Computed values

When Zn on Ga's site next to a vacancy of Ga in wurtzite GaN (space group P63mc) (charge -1, spin 3/2, about C1 symmetry, nucleus: Ga with 4 N at 1.93 to 1.95 Å, 3.86 Å from the atom with the most spin) is calculated with DD-PBE0 on HSE06 geometries (remark: the isotropic part lacks core polarization), the isotropic ⁶⁹Ga hyperfine coupling a is -31.3 MHz and the axial ⁶⁹Ga hyperfine coupling b (A∥ = a + 2b) is -0.46 MHz.
When the recoil ejection of AlCl from the surface of Cl/Al(100) at a coverage of 6.3 atoms/nm² (kick along the outward normal to the group fragment of 1 Al and 1 Cl as a whole with ligands that it shared with its neighbours, which has 7 Al-Al and 1 Cl-Al bonds to the surface and whose Al lies 5.03 Å below the highest atom, 1.27 nm² cell at 0 K) is calculated with r²SCAN molecular dynamics (remark: this method missed its lab check on differences between elements' cohesive energies; the threshold for a recoil of one of its atoms alone could be quite different), the threshold recoil energy is 4.81 eV and the ratio of the threshold recoil energy to the frozen-atom removal energy is 1.17.
We ran LAK on r²SCAN geometries on an In atom (bonded to 6 O; 3.89 Å from the defect) at an O vacancy (charge +2; the missing O was bonded to 2 In and 1 Ga; nearest metals In at 2.2 Å, In at 2.2 Å, Ga at 2.9 Å, In at 3.1 Å and Ga at 3.2 Å) in amorphous InGaO_x (In/Ga = 2/1) (remark: such values missed their lab check, which had only other elements; a learned potential made the glass) and found that its quadrupole coupling C_Q of ¹¹⁵In is -391 MHz.
When HF₂⁻-induced cleavage of the Si-C bond of SiF₃-CH₂F in water (cluster model of an as-deposited or plasma-treated low-k film) (3 further explicit waters, etchant at 1 mol/L, associative path) is calculated with ωB97M-V/C-PCM//B3LYP-D4 (remark: this method missed its lab check), the Gibbs energy of the first intermediate relative to the separated reactants (adduct, 25 °C) is -23.8 kJ/mol, the Gibbs energy of the second transition state relative to the separated reactants (Si-F forms and H transfer, 25 °C) is -0.5 kJ/mol, the Gibbs energy of the second intermediate relative to the separated reactants (adduct, 25 °C) is -5.8 kJ/mol, the Gibbs energy of the third transition state relative to the separated reactants (Si-C breaks and 2 H transfers, 25 °C) is 72.9 kJ/mol and the Gibbs energy of the product complex relative to the separated reactants (25 °C) is -160.6 kJ/mol.